Computed values

Q: What does PBE-D3(BJ) give for SiO$_2$ (ATO, 355 K, 4 bar)?
A: The framework energy relative to the quartz phase is 8.5 kJ/mol per T.

Q: What does the Wannier-Mott model (on r2SCAN's masses and permittivity) give for antifluorite K2Se (Fm-3m)?
A: The Wannier–Mott exciton Rydberg energy Ry* is 0.440 eV and the exciton Bohr radius (Wannier-Mott model) is 5.3 angstrom.

Q: What does r2SCAN+rVV10 give for KAgCa2Br6 (Cmc21)?
A: The volume per atom is 30.2 Å³ per atom.

Task: estimate the DFT (r2SCAN) result for AcPtP (I4$_1$md, no. 109).
Answer: volume per atom 22.8 Å³ per atom

Q: What does RPBE give for the Ir$_2$In$_2$B(1 0 0) surface (Immm, no. 71)?
A: The DFT (RPBE) adsorption energy for H* is 0.02 eV, the DFT (RPBE) adsorption energy for S* is -0.81 eV and the difference in energy of adsorption (H minus S) at the GGA-RPBE level is 0.83 eV.

Task: estimate the hybrid DFT (HSE06) result for Nd3N2SeBr (Pnma) (remark: 4f levels left out).
Answer: theoretical E$_g$ 1.85 eV

Task: estimate the DFT (r2SCAN) result for ScPd (Pm$\bar{3}$m, no. 221).
Answer: calculated density 7.03 g/cm3, formation energy with respect to competing phases -66 meV per atom, cohesive energy (E$_{coh}$) 4.97 eV/atom and electronic DOS g(E$_F$) 0.60 per eV per atom

Task: estimate the r2SCAN+rVV10 result for phenakite-type LiZnAsO$_4$.
Answer: volume per atom 12.6 Å³ per atom

Q: What does r2SCAN+rVV10 give for SrLaGa (Cmcm)?
A: The calculated density is 4.50 g/cm3, the cohesive energy (E$_{coh}$) is 3.48 eV/atom and the electronic DOS g(E$_F$) is 1.028 per eV per atom.

Task: estimate the DFT (r2SCAN) result for Heusler ScPt$_2$In.
Answer: ΔE$_f$ -1.01 eV/atom

Q: What does DFT (r2SCAN) give for the CaAuPb(1 0 1) surface (Pnma, no. 62) (alternative termination)?
A: The surface energy σ is 0.74 J/m^2.

Q: What does RPBE give for the YRh$_2$Ge$_2$(0 0 1) surface (I4/mmm, no. 139)?
A: The DFT (RPBE) adsorption energy for C* is 3.09 eV, the RPBE-calculated adsorption energy E$_{ads}$ for CH$_3$ is 0.63 eV and the DFT-RPBE adsorption energy of atomic carbon minus that of CH$_3$ is 2.45 eV.

Task: estimate the DFT (r2SCAN) result for brannerite-type MgV$_2$O$_6$.
Answer: r2SCAN electronic dielectric constant 4.69

Task: estimate the DFT (r2SCAN) result for AcNi4In (Cmmm).
Answer: ΔE$_f$ -0.21 eV/atom

Q: What does r2SCAN+rVV10 give for CsCaP (P6$_3$/mmc, no. 194)?
A: The magnetization M is 0.00 Bohr magnetons per atom.

Q: What does DFT (r2SCAN) give for Pb2AuCuGd2 (P3m1)?
A: The calculated density is 11.39 g/cm3, the formation energy with respect to competing phases is 47 meV per atom, the cohesive energy (E$_{coh}$) is 4.09 eV/atom and the electronic DOS g(E$_F$) is 0.11 per eV per atom.

Task: estimate the DFT (r2SCAN) result for Hg$_4$OF$_6$ (P4$_2$/nmc, no. 137).
Answer: calculated density 9.23 g/cm3, formation energy with respect to competing phases 2 meV per atom and cohesive energy (E$_{coh}$) 2.31 eV/atom

Q: What does PBE surface energies in the Wulff construction give for RhMg (B$_2$) evaluated at 0.8 on the Mg-richness scale?
A: The proportion of {100} facets is 100 %.

Task: estimate the r2SCAN+rVV10 result for RbPaO$_3$ (Fd$\bar{3}$m, no. 227).
Answer: magnetization M 0.00 Bohr magnetons per atom

Q: What does r2SCAN+rVV10 give for the ThRuSi$_3$(1 0 0) surface (I4mm, no. 107)?
A: The surface energy σ is 1.74 J/m^2.

Task: estimate the DFT (r2SCAN) result for cubic perovskite LiBaH$_3$.
Answer: donor level depth E$_C$ − E$_D$ (hydrogenic model) 36.59 meV, donor Bohr radius 14.2 angstrom and static relative permittivity ε$_r$ screening a point charge 13.8

Task: estimate the a learned potential, on a structure that the potential relaxed and DFT didn't result for CaLa$_2$PtGe$_2$ (Cmcm, no. 63).
Answer: mean atomic volume of the structure optimised with a machine-learned potential and not with DFT 25.43 Å³ per atom, MLIP formation energy (MLIP-relaxed structure, no DFT relaxation) -0.872 eV/atom and machine-learned force field energy above the hull of competing phases (MLFF-optimised geometry, not optimised by DFT) 77 meV per atom

Q: What does hybrid DFT (HSE06) give for BaSb$_2$F$_{12}$ (P$\bar{1}$, no. 2)?
A: The theoretical smallest direct gap is 7.38 eV and the theoretical E$_{gap}$ with SO coupling is 7.39 eV.

Q: What does DFT (r2SCAN) give for the AcPt$_2$Pb$_2$(1 0 0) surface (P4/nmm, no. 129)?
A: The E$_{vac}$ − E$_F$ is 3.55 eV.